Simulation summary

When BiAlTaO6 (P312) is calculated with r2SCAN, the dip position in the reflection spectrum is 570 nm and the reflectivity at the dip wavelength is 16 %.
We ran r2SCAN on orthorhombic YPd3Ag2 (Cmmm) and found that its dip position in the reflection spectrum is 510 nm and its reflectivity at the dip wavelength is 45 %.
When Y3Ga2Al7 (Cmmm) is calculated with r2SCAN, the dip position in the reflection spectrum is 580 nm and the reflectivity at the dip wavelength is 56 %.
When trigonal Hf6CN (P-31c) is calculated with r2SCAN, the dip position in the reflection spectrum is 630 nm and the reflectivity at the dip wavelength is 48 %.
We ran r2SCAN on SrAu4Sn (F-43m) and found that its dip position in the reflection spectrum is 700 nm and its reflectivity at the dip wavelength is 45 %.
When orthorhombic TiPt2Ga2 (Pmmn) is calculated with r2SCAN, the dip position in the reflection spectrum is 620 nm and the reflectivity at the dip wavelength is 50 %.
When tetragonal BaNiPdAs2 (I-4m2) is calculated with r2SCAN, the dip position in the reflection spectrum is 560 nm and the reflectivity at the dip wavelength is 27 %.
When Zr2Ti3Ni2 (C2/m) is calculated with r2SCAN, the dip position in the reflection spectrum is 540 nm and the reflectivity at the dip wavelength is 51 %.
When ScMgAu2Ga2 (P-3m1) is calculated with r2SCAN, the dip position in the reflection spectrum is 530 nm and the reflectivity at the dip wavelength is 46 %.
We ran r2SCAN on B2 LuMg and found that its dip position in the reflection spectrum is 480 nm and its reflectivity at the dip wavelength is 52 %.
When hexagonal ZrTa4S8 (P6_3/mmc) is calculated with r2SCAN, the dip position in the reflection spectrum is 420 nm and the reflectivity at the dip wavelength is 32 %.
When tetragonal MgPt5Ga (P4/mmm) is calculated with r2SCAN, the dip position in the reflection spectrum is 540 nm and the reflectivity at the dip wavelength is 56 %.
We ran r2SCAN on Sr2GaAl2 (C2/m) and found that its dip position in the reflection spectrum is 520 nm and its reflectivity at the dip wavelength is 43 %.
We ran r2SCAN on tetragonal Mg4AuGa (P4/mmm) and found that its dip position in the reflection spectrum is 520 nm and its reflectivity at the dip wavelength is 46 %.
When Y3RhIn3Ge2 (P-62m) is calculated with r2SCAN, the dip position in the reflection spectrum is 410 nm and the reflectivity at the dip wavelength is 47 %.
We ran r2SCAN on orthorhombic Sc5TeSe4 (Immm) and found that its dip position in the reflection spectrum is 480 nm and its reflectivity at the dip wavelength is 5 %.
When orthorhombic Ti6TaRh5 (Immm) is calculated with r2SCAN, the dip position in the reflection spectrum is 420 nm and the reflectivity at the dip wavelength is 47 %.
When rhombohedral CuAgAu4Zn2 (R-3m) is calculated with r2SCAN, the dip position in the reflection spectrum is 440 nm and the reflectivity at the dip wavelength is 47 %.
We ran r2SCAN+rVV10 on BaSn2Te4 (I422) and found that its dip position in the reflection spectrum is 410 nm and its reflectivity at the dip wavelength is 27 %.
We ran r2SCAN on tetragonal La2Pd3CuGa4 (P-4m2) and found that its dip position in the reflection spectrum is 400 nm and its reflectivity at the dip wavelength is 35 %.
When tetragonal MgAgGa2 (P4/mmm) is calculated with r2SCAN, the dip position in the reflection spectrum is 670 nm and the reflectivity at the dip wavelength is 72 %.
When tetragonal Ca2Cu3AgGe4 (P-4m2) is calculated with r2SCAN, the dip position in the reflection spectrum is 450 nm and the reflectivity at the dip wavelength is 32 %.
When cubic V3AuN (Pm-3m) is calculated with r2SCAN, the dip position in the reflection spectrum is 450 nm and the reflectivity at the dip wavelength is 48 %.
We ran r2SCAN on tetragonal Hf4GaAl (P4/mcc) and found that its dip position in the reflection spectrum is 580 nm and its reflectivity at the dip wavelength is 42 %.
When orthorhombic Mg3Au2Ga (Immm) is calculated with r2SCAN, the dip position in the reflection spectrum is 460 nm and the reflectivity at the dip wavelength is 70 %.
We ran r2SCAN on monoclinic Y2Pd3Ag4 (C2/m) and found that its dip position in the reflection spectrum is 610 nm and its reflectivity at the dip wavelength is 41 %.
We ran r2SCAN on Ba3SrTe2O9 (P-3m1) and found that its dip position in the reflection spectrum is 520 nm and its reflectivity at the dip wavelength is 6 %.
We ran r2SCAN on cubic ThBe13 (Fm-3c) and found that its dip position in the reflection spectrum is 600 nm and its reflectivity at the dip wavelength is 47 %.
We ran r2SCAN on monoclinic Cu2Al5 (C2/c) and found that its dip position in the reflection spectrum is 740 nm and its reflectivity at the dip wavelength is 73 %.
We ran r2SCAN on tetragonal Y3Rh2Ir (P4/mmm) and found that its dip position in the reflection spectrum is 480 nm and its reflectivity at the dip wavelength is 31 %.
We ran r2SCAN on orthorhombic La2MgIn3 (Fmmm) and found that its dip position in the reflection spectrum is 390 nm and its reflectivity at the dip wavelength is 45 %.
We ran r2SCAN on hexagonal ErZnGa (P6_3/mmc) and found that its dip position in the reflection spectrum is 470 nm and its reflectivity at the dip wavelength is 38 %.